crystal  symmetry  method  E_form [eV atom⁻¹]
CoHfSnO6  P321  r2SCAN+U+rVV10  -2.20
V33Cr3B16As6  I4  r²SCAN  -0.75
ThVN3  R3c  r²SCAN  -1.49
Na2BaSnTe4  I-42m  r2SCAN+rVV10  -1.04
Y3Cu4  Immm  r²SCAN  -0.23
MnInO(AsO4)  P21/c  r2SCAN+U+rVV10  -1.79
Be2PN3  Cmc21  r²SCAN  -1.17
Nb8V10Sn5SbH2  Pmmm  PBEsol  -0.13
AgCuPO4  P-1  r2SCAN+rVV10  -1.49
Ba2Sr2Ca(BO3)3Cl  C2221  r²SCAN  -3.06
PdVSe4  P-3m1  PBEsol  -0.46
Li24Zr6O19(O2)5  Cm  r2SCAN+rVV10  -2.43